Computed values

Task: estimate the r2SCAN meta-GGA result for a dilute solid solution of silicon in europium zirconium selenide EuZrSe3 (Pnma) (remark: it replaces Zr; with a chemical potential of -3.01 eV for the replaced atom).
Answer: heat of solution from its element 1.03 eV

Q: What does r2SCAN meta-GGA give for a dilute solid solution of aluminum in Yb5Pb3 intermetallic (P6_3/mcm) (remark: it replaces Pb; with a chemical potential of -0.84 eV for the replaced atom)?
A: The heat of solution from its element is 0.51 eV.

Q: What does r2SCAN meta-GGA give for a dilute solid solution of sulfur in beta-elemental tin (remark: it replaces Sn)?
A: The heat of solution from its element is 0.04 eV, the change of volume is -6.6 Å³ per solute atom and the strongest binding with a neighbouring vacancy is 0.33 eV.

Q: What does r2SCAN meta-GGA give for a dilute O solute on B's site in Ta3B2 (P4/mbm) (remark: with a chemical potential of -1.85 eV for the replaced atom)?
A: The heat of solution from its element is -1.59 eV.

Task: estimate the r2SCAN meta-GGA result for a dilute solid solution of silicon in CuAu-type NiPt (remark: it replaces Ni; with a chemical potential of -0.16 eV for the replaced atom).
Answer: heat of solution from its element -1.53 eV

Q: What does r2SCAN meta-GGA give for a dilute solid solution of iron in titanium selenide Ti3Se4 (C2/m) (remark: it replaces Ti; with a chemical potential of -1.29 eV for the replaced atom)?
A: The heat of solution from its element is 0.54 eV.

Task: estimate the r2SCAN meta-GGA result for a dilute Te solute in A15 V3Ge (Pm-3n) (remark: it replaces Ge; with a chemical potential of -1.46 eV for the replaced atom).
Answer: heat of solution from its element -0.90 eV

Task: estimate the r2SCAN meta-GGA result for a dilute solid solution of tellurium in niobium monophosphide (NbP) (I4_1md) (remark: it replaces P; with a chemical potential of -1.6 eV for the replaced atom).
Answer: heat of solution from its element 0.78 eV

Task: estimate the r2SCAN meta-GGA result for a dilute solid solution of gallium in ruthenium iridium oxide RuIr3O8 (Immm) (remark: it replaces Ru; with a chemical potential of -1.47 eV for the replaced atom).
Answer: heat of solution from its element -3.31 eV

Q: What does r2SCAN meta-GGA give for a dilute solid solution of rhodium in L10 CoPt (P4/mmm) (remark: it replaces Co; with a chemical potential of -0.1 eV for the replaced atom)?
A: The heat of solution from its element is 0.08 eV.

Q: What does r2SCAN meta-GGA give for a dilute solid solution of tantalum in manganese gallium germanide MnGaGe (P4/nmm) (remark: it replaces Mn; with a chemical potential of -0.4 eV for the replaced atom)?
A: The heat of solution from its element is -0.56 eV.

Task: estimate the r2SCAN meta-GGA result for a dilute Cu solute in LaNiSn (Pnma) (remark: it replaces Ni; with a chemical potential of -0.09 eV for the replaced atom).
Answer: heat of solution from its element 0.00 eV

Task: estimate the r2SCAN meta-GGA result for a dilute solid solution of copper in dicobalt boride (Co2B) (I4/mcm) (remark: it replaces Co; with a chemical potential of 0.0 eV for the replaced atom).
Answer: heat of solution from its element 0.74 eV

Q: What does r2SCAN meta-GGA give for a dilute solid solution of tantalum in orthorhombic MnCoSi (Pnma) (remark: it replaces Mn; with a chemical potential of -0.43 eV for the replaced atom)?
A: The heat of solution from its element is -0.36 eV.

Task: estimate the r2SCAN meta-GGA result for a dilute solid solution of zinc in β-molybdenum diboride (R-3m) (remark: it replaces Mo; with a chemical potential of -1.35 eV for the replaced atom).
Answer: heat of solution from its element 1.37 eV

Q: What does r2SCAN meta-GGA give for a dilute solid solution of iridium in Mn3Sn2 intermetallic (Pnma) (remark: it replaces Mn; with a chemical potential of -0.1 eV for the replaced atom)?
A: The heat of solution from its element is -0.89 eV.

Task: estimate the r2SCAN meta-GGA result for dilute B replacing C (BC) in molybdenum gallium carbide Mo2Ga2C (P6_3/mmc) (remark: with a chemical potential of -0.13 eV for the replaced atom).
Answer: heat of solution from its element -0.53 eV

Task: estimate the r2SCAN meta-GGA result for dilute B replacing Si (BSi) in niobium copper silicide Nb4CuSi (P4/mcc) (remark: with a chemical potential of -1.97 eV for the replaced atom).
Answer: heat of solution from its element -1.25 eV

Q: What does r2SCAN meta-GGA give for a dilute solid solution of sulfur in CeRhAl intermetallic (Pnma) (remark: it replaces Rh; with a chemical potential of -1.78 eV for the replaced atom)?
A: The heat of solution from its element is -2.84 eV.

Q: What does r2SCAN meta-GGA give for a dilute solid solution of zinc in Co4Pt5 intermetallic (I4/mmm) (remark: it replaces Co; with a chemical potential of -0.1 eV for the replaced atom)?
A: The heat of solution from its element is -0.74 eV.

Q: What does r2SCAN meta-GGA give for a dilute Si solute in AlB2-type MnB2 (P6/mmm) (remark: it replaces B; with a chemical potential of -0.08 eV for the replaced atom)?
A: The heat of solution from its element is 3.01 eV.

Q: What does r2SCAN meta-GGA give for a dilute solid solution of copper in zirconium monotelluride (ZrTe) (P-6m2) (remark: it replaces Zr; with a chemical potential of -0.74 eV for the replaced atom)?
A: The heat of solution from its element is 1.64 eV.

Task: estimate the r2SCAN meta-GGA result for a dilute Ti solute in Ir2Si (Pnma) (remark: it replaces Si; with a chemical potential of -1.7 eV for the replaced atom).
Answer: heat of solution from its element -2.41 eV

Q: What does r2SCAN meta-GGA give for a dilute Sb solute in D019 WCo3 (P63/mmc) (remark: it replaces W; with a chemical potential of 0.0 eV for the replaced atom)?
A: The heat of solution from its element is 1.01 eV.

Q: What does r2SCAN meta-GGA give for dilute O replacing B (OB) in tetragonal iron hemiboride (I4/mcm) (remark: with a chemical potential of -0.73 eV for the replaced atom)?
A: The heat of solution from its element is 0.11 eV.

Task: estimate the r2SCAN meta-GGA result for a dilute solid solution of silicon in iron palladium selenide FePd2Se2 (Ibam) (remark: it replaces Se; with a chemical potential of -0.63 eV for the replaced atom).
Answer: heat of solution from its element -0.84 eV

Task: estimate the r2SCAN meta-GGA result for a dilute solid solution of silicon in titanium(III) nitride (TiN) (remark: it replaces Ti; with a chemical potential of -2.86 eV for the replaced atom).
Answer: heat of solution from its element 1.00 eV

Q: What does r2SCAN meta-GGA give for a dilute solid solution of silicon in α-niobium hemicarbide (Pnma) (remark: it replaces C; with a chemical potential of -1.77 eV for the replaced atom)?
A: The heat of solution from its element is 1.23 eV.

Task: estimate the r2SCAN meta-GGA result for a dilute Nb solute in L10 FePt (P4/mmm) (remark: it replaces Fe; with a chemical potential of -0.43 eV for the replaced atom).
Answer: heat of solution from its element -1.32 eV

Q: What does r2SCAN meta-GGA give for a dilute solid solution of silicon in PrRhIn5 intermetallic (P4/mmm) (remark: it replaces In; with a chemical potential of -0.39 eV for the replaced atom)?
A: The heat of solution from its element is 0.28 eV.

Q: What does r2SCAN meta-GGA give for a dilute Ca solute in η2-CuAl (C2/m) (remark: it replaces Al; with a chemical potential of -0.26 eV for the replaced atom)?
A: The heat of solution from its element is 0.62 eV.

Task: estimate the r2SCAN meta-GGA result for a dilute solid solution of iron in Eu2Mn5Al12 intermetallic (R-3m) (remark: it replaces Mn; with a chemical potential of -0.49 eV for the replaced atom).
Answer: heat of solution from its element -0.37 eV